First-principles data

gaseous C2F5I, name: pentafluoroiodoethane
functional: ωB97X-D3(BJ)
zero-point energy: 0.727 eV
min. harmonic vib. freq.: 67 cm⁻¹
highest harmonic frequency ω$_{max}$: 1349 cm⁻¹

N in-diffusion at Al/Sc-terminated Al$_{3}$Sc(111), most weakly bound atom of a 4.6 atoms/nm² N adlayer (4 per cell), the rest remaining adsorbed, from its most stable subsurface site within 2.15 Å of the surface to its most stable site at a depth of 2.15–4.3 Å
functional: rev-vdW-DF2
remark: not checked against measurements
ZPE-uncorrected overall barrier: 1.41 eV
zero-point energy (ZPE) contribution to the activation barrier: -0.03 eV
frequency factor at 300 °C: 9.5e+12 s⁻¹

SrHg (Pm-3m), r2SCAN structure
functional: HSE06 + Boltzmann transport with a constant mean free path
remark: the same calculation in r2SCAN missed its lab check
weak-field ordinary Hall coefficient at 295 K: 0.577 ×10⁻¹⁰ m³/C

pristine iridium (111) substrate, C atom (in C4CrO4; bonded to O and Cr, and to Ir of the surface) of reacted Cr(CO)6 (split into C4CrO4 (on Ir) and 2 × CO (on Ir)), surface concentration Γ = 0.98 nm⁻²
functional: r²SCAN ΔSCF on r²SCAN+rVV10 geometries
remark: its lab check passed, but had no case like this; other products may be lower
BE(C 1s) relative to the Fermi edge with single-line experimental calibration: 285.31 eV

RhCl⁺ + NH$_{2}$ dissociation channel of isolated RhCl(NH$_{2}$)⁺
functional: ωB97M-V//ωB97X-D3(BJ)
remark: not checked against measurements
E$_{diss}$ at 0 K: 2.59 eV

Y + Ag system (two neutral atoms in free space), vs. E$_{cm}$, classical scattering on the repulsive part of V(r), lowest state found
functional: scalar-relativistic CCSD(T)
remark: not checked against measurements; less sure, as one determinant describes the pair poorly
σ$_{m}$ at 100 eV: 4.81 Å²
σ$_{m}$ at 300 eV: 3.09 Å²
σ$_{m}$ at 1000 eV: 1.78 Å²
σ$_{m}$ at 3000 eV: 0.943 Å²

Sb-doped monoclinic Hf$_{0.5}$Zr$_{0.5}$O$_{2}$ (P21/c) with Sb on 6.25% of cation sites and charge-compensating vacancies on 1.56% of O sites, σ = 0, single SQS configuration, Hf$_{15}$Zr$_{15}$Sb$_{2}$O$_{63}$
functional: LDA
remark: not checked against measurements
pseudocubic lattice parameter, shortest axis: 5.077 Å
second-longest pseudocubic lattice parameter: 5.184 Å
longest edge of the pseudocubic cell: 5.238 Å

hydroxylated wurtzite ZnO(0001), with 5.6 bridging OH per nm², surface Zn atom (bonded to 3 O, and to O of the adsorbate; 1.2 Å below the adsorbate-free surface's top heavy atom) beside the adsorbed product of the step O-ZnEt* + H2O → O-Zn(OH)* + C2H6 (earlier: ZnEt2 binds at O-H and loses Et as C2H6), coverage 0.92 per nm²
functional: PBEsol ΔSCF on r²SCAN+rVV10 geometries
remark: its lab check passed, but had no case like this; the slab has an unscreened polarization field; the slab's own field lowers the top's lines by roughly 0.2 eV against the substrate's; the product may have lower forms
Zn 2p3/2 chemical shift referenced to the substrate's own Zn 2p3/2 line: 0.09 eV